Simulation summary

Within HSE, a (112̄0)-oriented film of V₃PO₇ (about 8 Å thick (on the ordered crystal's own axes), with Ti for the outermost V) is found to have a calculated electronic band gap of 2.03 eV. A neutral Te monovacancy in Ti₃Te₂ (No. 139) (45-atom cell, Ti-rich) was studied in HSE06+D3(BJ) (remark: doubtful: it includes the strain energy of another functional's geometry), where its E_form equals 2.17 eV. Within HSE, the Li₂MgTiO₄(100) surface (No. 119) (8.1 Å film) is found to have a calculated minimum direct band gap of 4.981 eV. Within rVV10, Zr replacing Hf in 1T-hafnium ditelluride (1 in 9) is found to have a substitutional energy of -0.25 eV. Mg2RuH6 (Fm-3m) was studied in HSE, where its calculated minimum direct band gap equals 4.541 eV. Within rVV10, a sheet of ZrSSe (Pmn21) (5 layers) (remark: doubtful) is found to have an ionization potential of 5.83 eV. HfNb₂B₄ (No. 71) was studied in r2SCAN+SOC, where its N(E) within ~0.4 eV of EF equals 0.166 states/eV per atom. Within rVV10, a 2D sheet of titanium dibromide (TiBr₂) (No. 12) (2 layers) is found to have an ionization potential of 4.52 eV. Te substituting for Sb in Al7P4Sb3 (R3) (1 in 12) was studied in HSE, where its calculated maximum gap around the Fermi energy equals 1.804 eV and its calculated electronic gap between occupied and empty levels equals 0.000 eV. Within r²SCAN, Pb₄AsI₅ (No. 12) is found to have a hole eff. mass (directional harmonic avg.) of 0.254 m_0. Within GGA-PBEsol, Mo₃PtS₄Te₄ (No. 160) is found to have an E_f of -0.51 eV/atom. Within PET-MAD-S 1.6 (machine-learned potential), the TiGa₂F₈(010) surface (No. 12) (3.4 Å film) is found to have a surface energy per unit area of 0.84 J/m2. Within vdW-DF3-opt1, Sb replacing Bi in Pd₂AuBi (No. 225) (1 in 8) (remark: doubtful: it includes the strain energy of another functional's geometry) is found to have a substitutional energy of -0.33 eV. TiTa5Al2C4 (P-3m1) was studied in HSE, where its N(E) within ~0.4 eV of EF equals 0.187 states/eV per atom, its G_Hill equals 164.7 GPa, its VRH Young's modulus equals 400.4 GPa, its C11 equals 457.5 GPa, its C12 equals 127.1 GPa and its C13 equals 138.0 GPa. Within TASK, Mo₂CSi (No. 187) is found to have a N(E) within ~0.4 eV of EF of 0.437 states/eV per atom. Within r2SCAN+rVV10, a neutral Se-on-Pb antisite in HPbSeBr (No. 12) (24-atom cell, from the pure elements) is found to have an E_form of 1.87 eV.